Calculated properties

Formula  Space group  Functional  Volume [Å³ per atom]
Nb2HfN3  C2/m  r2SCAN meta-GGA  11.1
ordered Sn0.25Ge0.75O2  Cmmm  r2SCAN+D3(BJ)  10.0